half-Heusler PtTiGe, point defect V(Pt), in the growth that favours it most
functional: r²SCAN with HSE06 band edges
remark: further charges may be stable
formation energy with the Fermi level at midgap: 1.82 eV

GaAlN2 (Pmc21), N migration by the vacancy mechanism, charge: -3, path: the easiest
functional: HSE06 on a learned potential's paths
barrier height for migration: 2.81 eV